At the r2SCAN+rVV10 level, wurtzite GaN with Li on 12.5% of the cation sites and Ta on 12.5% of the cation sites (stress-free, one quasi-random Ga36Li6Ta6N48 cell) shows a mean qB(N) of -1.67 e.